Task: estimate the GGA-PBEsol result for Hf$_2$SeS [#74].
Answer: density 10.77 g/cm³, mean distance to the nearest neighbour 2.614 Å, lattice constant a 4.912 Å, lattice constant b 4.916 Å, lattice constant c 11.95 Å and mean distance from the Hf site to its 10 nearest neighbours 2.929 Å

Q: What does HSE give for Ag2Al2STeSe2 [C2]?
A: The density is 4.822 g/cm³, the mean distance to the nearest neighbour is 2.422 Å, the lattice constant a is 12.43 Å, the lattice constant b is 6.017 Å, the lattice constant c is 6.073 Å and the β of the conventional cell is 117.0 °.

Task: estimate the r2SCAN+D3(BJ) result for Sn$_2$S$_3$Te [#31].
Answer: density 4.933 g/cm³, mean distance to the nearest neighbour 2.625 Å, lattice constant a 3.791 Å, lattice constant b 6.498 Å, lattice constant c 12.61 Å and mean distance from Te to its 3 nearest neighbours 2.860 Å

Q: What does r²SCAN give for Pb2Zn2S3Te [P3m1]?
A: The density is 5.629 g/cm³, the mean distance to the nearest neighbour is 2.551 Å, the lattice constant a is 3.960 Å, the lattice constant c is 16.70 Å and the mean distance from the Pb site to its 4 nearest neighbours is 2.996 Å.

Task: estimate the r²SCAN result for Pb$_3$HgS$_2$Te$_2$ [#156].
Answer: density 6.387 g/cm³, mean distance to the nearest neighbour 2.825 Å, lattice constant a 4.909 Å, lattice constant c 14.22 Å and mean distance from the Pb site to its 4 nearest neighbours 2.954 Å

Q: What does r²SCAN give for IrRhCdIn [F-43m]?
A: The density is 13.20 g/cm³, the mean distance to the nearest neighbour is 2.774 Å, the lattice constant a is 6.405 Å and the mean distance from the In site to its 8 nearest neighbours is 2.774 Å.

Task: estimate the r²SCAN result for CdInAlO$_4$ [#74].
Answer: density 6.247 g/cm³, mean distance to the nearest neighbour 2.003 Å, lattice constant a 6.002 Å, lattice constant b 6.358 Å, lattice constant c 8.866 Å and mean distance from the Cd site to its 4 nearest neighbours 2.175 Å

Q: What does r²SCAN give for Ga$_5$P$_4$As [#160]?
A: The density is 4.385 g/cm³, the mean distance to the nearest neighbour is 2.367 Å, the lattice constant a is 3.885 Å, the lattice constant c is 47.59 Å and the mean distance from the As site to its 4 nearest neighbours is 2.417 Å.

Q: What does HSE give for Rb$_2$ICl [#38]?
A: The density is 3.134 g/cm³, the mean distance to the nearest neighbour is 3.418 Å, the lattice constant a is 8.540 Å, the lattice constant b is 14.56 Å, the lattice constant c is 8.519 Å and the mean distance from I to its 6 nearest neighbours is 3.645 Å.

Task: estimate the r²SCAN result for Cs$_3$KS$_2$ [#115].
Answer: density 3.249 g/cm³, mean distance to the nearest neighbour 3.451 Å, lattice constant a 5.663 Å, lattice constant c 8.000 Å and mean distance from Cs to its 4 nearest neighbours 3.484 Å

Task: estimate the r²SCAN result for La$_2$CoNi$_5$Cu$_4$ [#65].
Answer: density 8.385 g/cm³, mean distance to the nearest neighbour 2.529 Å, lattice constant a 5.077 Å, lattice constant b 8.681 Å, lattice constant c 7.947 Å and mean distance from Ni to its 8 nearest neighbours 2.492 Å

Task: estimate the r²SCAN result for PbCdSnTe3 [P3m1].
Answer: density 7.167 g/cm³, mean distance to the nearest neighbour 3.131 Å, lattice constant a 4.486 Å, lattice constant c 10.91 Å and mean distance from the Te site to its 6 nearest neighbours 3.167 Å

Task: estimate the r²SCAN result for MoAl [#123].
Answer: density 6.729 g/cm³, mean distance to the nearest neighbour 2.698 Å, lattice constant a 2.698 Å, lattice constant c 4.168 Å and mean distance from the Mo site to its 12 nearest neighbours 2.783 Å

Task: estimate the r²SCAN result for PdLiIn$_2$ [#225].
Answer: density 8.095 g/cm³, mean distance to the nearest neighbour 2.838 Å, lattice constant a 6.553 Å and mean distance from the Li site to its 8 nearest neighbours 2.838 Å

Task: estimate the r²SCAN result for K$_3$AgTe [#176].
Answer: density 2.959 g/cm³, mean distance to the nearest neighbour 3.236 Å, lattice constant a 9.315 Å, lattice constant c 5.269 Å and mean distance from the K site to its 4 nearest neighbours 3.543 Å

Task: estimate the r²SCAN result for Ag$_2$GeTe$_2$O [#36].
Answer: density 5.899 g/cm³, mean distance to the nearest neighbour 2.392 Å, lattice constant a 15.53 Å, lattice constant b 8.330 Å, lattice constant c 4.870 Å and mean distance from the O site to its 4 nearest neighbours 2.264 Å

Q: What does r²SCAN give for CaCu$_3$Si [#107]?
A: The density is 5.306 g/cm³, the mean distance to the nearest neighbour is 2.469 Å and the mean distance from the Cu site to its first shell of neighbours is 2.323 Å.

Q: What does r²SCAN give for In$_4$NP$_2$As [#6]?
A: The density is 5.404 g/cm³, the mean distance to the nearest neighbour is 2.378 Å, the lattice constant a is 6.612 Å, the lattice constant b is 4.028 Å, the lattice constant c is 7.039 Å and the β of the conventional cell is 90.38 °.

As measured, NiAl (Pm-3m) has a density of 5.86 g/cm³.
Task: estimate the r²SCAN result for NiAl [#59].
Answer: density 5.995 g/cm³, mean distance to the nearest neighbour 2.459 Å, lattice constant a 2.854 Å, lattice constant b 12.33 Å, lattice constant c 4.045 Å and shortest distance from Ni to another atom 2.447 Å

Task: estimate the HSE result for Na$_4$ZnAsP [#160].
Answer: density 2.385 g/cm³, mean distance to the nearest neighbour 2.648 Å, lattice constant a 5.047 Å, lattice constant c 24.93 Å, mean distance from As to its nearest neighbour 2.300 Å and mean distance from P to its nearest neighbour 2.210 Å

Q: What does HSE give for CdZn$_4$O$_5$ [#12]?
A: The density is 7.221 g/cm³, the mean distance to the nearest neighbour is 2.112 Å, the lattice constant a is 10.23 Å, the lattice constant b is 3.072 Å, the lattice constant c is 7.613 Å and the β of the conventional cell is 119.2 °.

Experimentally, HfSiO4 (I41/a) has a density of 7.76 g/cm³ (scheelite type) and a = 4.719, c = 10.433 Å (scheelite type).
Q: What does r²SCAN give for scheelite-type HfSiO$_4$?
A: The density is 7.712 g/cm³, the mean distance to the nearest neighbour is 1.730 Å, the lattice constant a is 4.720 Å, the lattice constant c is 10.46 Å and the mean distance from the Si site to its 4 nearest neighbours is 1.649 Å.

Experimentally, Be5Zr (P6/mmm) has a density of 3.598 g/cm³ (X-ray density) and a = 4.564, c = 3.485 Å (CaCu5 type).
Task: estimate the r²SCAN result for Be5Zr [P6/mmm].
Answer: density 3.627 g/cm³, mean distance to the nearest neighbour 2.251 Å, lattice constant a 4.564 Å, lattice constant c 3.459 Å and mean distance from the Zr site to its 18 nearest neighbours 2.787 Å

Q: What does r²SCAN give for SrPbSe2 [R-3m]?
A: The density is 6.184 g/cm³, the mean distance to the nearest neighbour is 3.121 Å, the lattice constant a is 4.410 Å, the lattice constant c is 21.66 Å and the mean distance from the Sr site to its 6 nearest neighbours is 3.121 Å.

Q: What does r²SCAN give for MgZn$_2$Te$_3$ [#36]?
A: The density is 4.914 g/cm³, the mean distance to the nearest neighbour is 2.675 Å, the lattice constant a is 13.21 Å, the lattice constant b is 7.627 Å, the lattice constant c is 7.214 Å and the mean distance from the Te site to its 4 nearest neighbours is 2.701 Å.

Q: What does r²SCAN give for Mg$_2$Be$_3$STe$_4$ [#160]?
A: The density is 4.096 g/cm³, the mean distance to the nearest neighbour is 2.420 Å, the lattice constant a is 4.098 Å, the lattice constant c is 51.68 Å and the mean distance from the Be site to its first shell of neighbours is 2.412 Å.

Task: estimate the r²SCAN result for Ga$_3$NP$_2$ [#186].
Answer: density 4.594 g/cm³, mean distance to the nearest neighbour 2.156 Å, lattice constant a 3.639 Å, lattice constant c 17.97 Å and mean distance from the Ga site to its first shell of neighbours 2.222 Å

Task: estimate the r²SCAN result for SrMoAsO$_6$ [#149].
Answer: density 4.880 g/cm³, mean distance to the nearest neighbour 1.949 Å, lattice constant a 5.123 Å, lattice constant c 5.307 Å and mean distance from the Sr site to its 6 nearest neighbours 2.562 Å

Q: What does HSE give for AgHg$_2$BSe$_4$ [#31]?
A: The density is 7.195 g/cm³, the mean distance to the nearest neighbour is 2.287 Å, the lattice constant a is 8.212 Å, the lattice constant b is 6.969 Å, the lattice constant c is 6.741 Å and the mean distance from Se to its nearest neighbour is 2.071 Å.

Task: estimate the r²SCAN result for Hg$_3$STe$_2$ [#9].
Answer: density 7.678 g/cm³, mean distance to the nearest neighbour 2.665 Å, lattice constant a 7.776 Å, lattice constant b 13.49 Å, lattice constant c 7.768 Å and β of the conventional cell 109.3 °

Q: What does r²SCAN give for TaCo$_2$Al [#225] (-0.75% uniaxial strain along [110])?
A: The density is 10.46 g/cm³, the mean distance to the nearest neighbour is 2.553 Å, the shortest distance from Co to its first shell of neighbours is 2.553 Å, the longest distance from Co to its first shell of neighbours is 2.569 Å and the mean transverse strain is 0.195 %.

Task: estimate the r²SCAN result for Ni5Ag [P4/mmm].
Answer: density 9.519 g/cm³, mean distance to the nearest neighbour 2.454 Å, lattice constant a 2.564 Å, lattice constant c 10.65 Å and mean distance from the Ag site to its 12 nearest neighbours 2.681 Å